Cl-terminated Si(100)-(2×1), one Cl per dimer atom, etch step (*Si)2(*SiCl)SiCl + H(g) → (*Si)(*SiCl)SiHCl + *Si• (H• breaking the Si-Si back bond), cell area 1.18 nm² by r²SCAN+rVV10 => d_Si-H (new bond, product) 1.49 angstrom
H-terminated Si$_{0.5}$Ge$_{0.5}$(100)-(2×1) with one H per dimer atom, etch step (*Si)GeF3 + HF(g) → *SiH + GeF4(g) (HF breaking the last Ge-Si back bond; once the site has reacted with 2 HF), surface Ge with pre-reaction bonds to F of 1.73, 1.75 and 1.75 Å and to Si of 2.39 Å, of which the 2.39 Å one breaks, lateral cell area 1.22 nm² by r²SCAN+rVV10 (remark: may include the relief of strain in an etched pit; one random arrangement of the alloy) => equilibrium length of the product's new Si-H bond 1.49 angstrom